First-principles data

* rutile ruthenium oxide, +3% biaxial strain in the (110) plane, other dimensions held: LDA DOS within ~0.2 eV of E_F 0.632 states/eV per atom, ΔE vs. the undeformed cell 42.09 meV/atom, mean in-plane stress σ_∥ (positive = tensile) 21.19 GPa